{"formula": "KTl3Mn2Sn2Te8", "sg": "P222, No. 16", "xc": "r2SCAN+rVV10", "elastic shear modulus [GPa]": 15, "Young's modulus of elasticity [GPa]": 37}
{"formula": "Pb2Ga4SiO10", "sg": "Fdd2", "xc": "r2SCAN", "elastic shear modulus [GPa]": 17, "Young's modulus of elasticity [GPa]": 41}
{"formula": "Li2Pt3P", "sg": "P4132, No. 213", "xc": "r2SCAN", "elastic shear modulus [GPa]": 54, "Young's modulus of elasticity [GPa]": 144}
{"formula": "Zn2Mn2GeO8", "sg": "C2/m, No. 12", "xc": "r2SCAN", "elastic shear modulus [GPa]": 53, "Young's modulus of elasticity [GPa]": 144}
{"formula": "tripod kagome Nd3Mg2Sb3O14", "xc": "r2SCAN", "elastic shear modulus [GPa]": 98, "Young's modulus of elasticity [GPa]": 246}
{"formula": "LiGa2", "sg": "Imma, No. 74", "xc": "r2SCAN", "elastic shear modulus [GPa]": 23, "Young's modulus of elasticity [GPa]": 60}
{"formula": "MgAl2S4", "sg": "Imma, No. 74", "xc": "r2SCAN", "elastic shear modulus [GPa]": 12, "Young's modulus of elasticity [GPa]": 32}
{"formula": "Ni2GaSi2", "sg": "P63/mmc, No. 194", "xc": "r2SCAN", "elastic shear modulus [GPa]": 60.2, "Young's modulus of elasticity [GPa]": 159}
{"formula": "CrRh3O6", "sg": "Pc, No. 7", "xc": "r2SCAN", "elastic shear modulus [GPa]": 121, "Young's modulus of elasticity [GPa]": 314}
{"formula": "Si2As", "sg": "R-3m, No. 166", "xc": "r2SCAN+rVV10", "elastic shear modulus [GPa]": 30, "Young's modulus of elasticity [GPa]": 72}
{"formula": "Cs2ZnHfTe4", "sg": "C2/c, No. 15", "xc": "r2SCAN+rVV10", "elastic shear modulus [GPa]": 7, "Young's modulus of elasticity [GPa]": 19}
{"formula": "InSn2SbO8", "sg": "C2/m, No. 12", "xc": "r2SCAN", "elastic shear modulus [GPa]": 94, "Young's modulus of elasticity [GPa]": 245}
{"formula": "Hf2VB6", "sg": "P6/mmm, No. 191", "xc": "r2SCAN+rVV10", "elastic shear modulus [GPa]": 250, "Young's modulus of elasticity [GPa]": 572}
{"formula": "MnCo3", "sg": "R-3m, No. 166", "xc": "r2SCAN", "elastic shear modulus [GPa]": 103, "Young's modulus of elasticity [GPa]": 258}
{"formula": "Cs2TlSc(BO3)2", "sg": "P21, No. 4", "xc": "r2SCAN", "elastic shear modulus [GPa]": 5, "Young's modulus of elasticity [GPa]": 15}
{"formula": "NpMn2", "sg": "Fd-3m, No. 227", "xc": "r2SCAN", "elastic shear modulus [GPa]": 42, "Young's modulus of elasticity [GPa]": 103}
{"formula": "Ruddlesden–Popper Sr3V2O7", "sg": "I4/mmm, No. 139", "xc": "r2SCAN", "elastic shear modulus [GPa]": 87, "Young's modulus of elasticity [GPa]": 221}
{"formula": "Hf3Be4C5", "sg": "R-3m, No. 166", "xc": "r2SCAN", "elastic shear modulus [GPa]": 206, "Young's modulus of elasticity [GPa]": 474}
{"formula": "Ni2Al", "sg": "Fm-3m, No. 225", "xc": "PBEsol", "elastic shear modulus [GPa]": 23, "Young's modulus of elasticity [GPa]": 65}
{"formula": "Zr3TiNi2", "sg": "Fd-3m, No. 227", "xc": "r2SCAN", "elastic shear modulus [GPa]": 30, "Young's modulus of elasticity [GPa]": 84}
{"formula": "Mo2Si", "sg": "P6222, No. 180", "xc": "r2SCAN", "elastic shear modulus [GPa]": 146, "Young's modulus of elasticity [GPa]": 369}
{"formula": "Be2PN3", "sg": "Pnma, No. 62", "xc": "r2SCAN", "elastic shear modulus [GPa]": 181, "Young's modulus of elasticity [GPa]": 428}
{"formula": "antiperovskite Sc3AlC", "sg": "Pm-3m, No. 221", "xc": "r2SCAN", "elastic shear modulus [GPa]": 91, "Young's modulus of elasticity [GPa]": 212}
{"formula": "AlSbO4", "sg": "Cmmm, No. 65", "xc": "r2SCAN", "elastic shear modulus [GPa]": 135, "Young's modulus of elasticity [GPa]": 337}
{"formula": "RuO2", "sg": "Pa-3, No. 205", "xc": "r2SCAN", "elastic shear modulus [GPa]": 160, "Young's modulus of elasticity [GPa]": 399}
{"formula": "Ga2GeTe4", "sg": "I4, No. 79", "xc": "r2SCAN+rVV10", "elastic shear modulus [GPa]": 18, "Young's modulus of elasticity [GPa]": 44}
{"formula": "Y4CoSc3W4O24", "sg": "P1, No. 1", "xc": "r2SCAN+rVV10", "elastic shear modulus [GPa]": 69, "Young's modulus of elasticity [GPa]": 177}
{"formula": "NaFePtO4", "sg": "P21/c", "xc": "r2SCAN+U", "elastic shear modulus [GPa]": 75, "Young's modulus of elasticity [GPa]": 194}
{"formula": "Ba11AlAs9", "sg": "Iba2, No. 45", "xc": "r2SCAN+rVV10", "elastic shear modulus [GPa]": 21, "Young's modulus of elasticity [GPa]": 51}
{"formula": "Nb2O3", "sg": "C2/c, No. 15", "xc": "r2SCAN", "elastic shear modulus [GPa]": 114, "Young's modulus of elasticity [GPa]": 294}
{"formula": "Fe3Co4Si", "sg": "Im-3m", "xc": "r2SCAN", "elastic shear modulus [GPa]": 120, "Young's modulus of elasticity [GPa]": 302}
{"formula": "MoO3-II", "xc": "r2SCAN+U", "elastic shear modulus [GPa]": 39, "Young's modulus of elasticity [GPa]": 90}